- VBO3 (R-3c), using the CrBO3 cell parameters: DFT-PBE density of electronic states g(E) within roughly 0.2 eV on either side of the Fermi level 0.335 states/eV per atom, near-E_F spin polarization 100 %, largest single-site spin moment (m_max) 2.171 μ_B
- Hg4SeSTe2 (P4/mmm): DFT-PBEsol density of electronic states g(E) within roughly 0.2 eV on either side of the Fermi level 0.537 states/eV per atom
- MnZnTe2 (P-6m2): DFT-PBE density of electronic states g(E) within roughly 0.2 eV on either side of the Fermi level 0.130 states/eV per atom, near-E_F spin polarization 64.39 %, largest single-site spin moment (m_max) 4.660 μ_B
- double perovskite Ba2CaOsO6, +2.25% (111) biaxial strain, out-of-plane dimension fixed: revPBE density of electronic states g(E) within roughly 0.2 eV on either side of the Fermi level 0.468 states/eV per atom, near-E_F spin polarization 91.87 %, largest single-site spin moment (m_max) 0.855 μ_B, ΔE vs. the undeformed cell 10.43 meV/atom, mean biaxial stress (tension positive) 4.519 GPa
- Hf3ZrCN3 (R3m), uniaxially strained by -1% along [0001]: DFT-PBEsol density of electronic states g(E) within roughly 0.2 eV on either side of the Fermi level 0.290 states/eV per atom
- Cu2CdSnO4 (P4mm): optB88-vdW density of electronic states g(E) within roughly 0.2 eV on either side of the Fermi level 0.306 states/eV per atom
- FeNbS4 (P-6m2), +3% biaxial strain in the (0001) plane: rev-vdW-DF2 density of electronic states g(E) within roughly 0.2 eV on either side of the Fermi level 0.751 states/eV per atom, near-E_F spin polarization -20.68 %, largest single-site spin moment (m_max) 1.639 μ_B, ΔE vs. the undeformed cell 17.59 meV/atom, mean biaxial stress (tension positive) 5.192 GPa
- VNbCB (R3m): DFT-PBE density of electronic states g(E) within roughly 0.2 eV on either side of the Fermi level 0.490 states/eV per atom, avg. Fermi velocity v_F 3.612 10⁵ m/s
- corundum-type Ti2O3 (R-3c), +0.5% uniaxial strain along [0001]: DFT (LDA) (remark: doubtful) density of electronic states g(E) within roughly 0.2 eV on either side of the Fermi level 0.427 states/eV per atom
- CuAl3 (C2/m), +2.4% uniaxial strain along [100]: RPBE density of electronic states g(E) within roughly 0.2 eV on either side of the Fermi level 0.360 states/eV per atom, ΔE vs. the undeformed cell 2.025 meV/atom, longitudinal stress in uniaxial tension (+) or compression (−) 1.631 GPa
- PbSnAs2 (R3m): DFT (LDA) density of electronic states g(E) within roughly 0.2 eV on either side of the Fermi level 0.499 states/eV per atom, avg. Fermi velocity v_F 8.014 10⁵ m/s
- Pt3NiGeSi3 (Pm), at 8 GPa: DFT-PBEsol density of electronic states g(E) within roughly 0.2 eV on either side of the Fermi level 0.266 states/eV per atom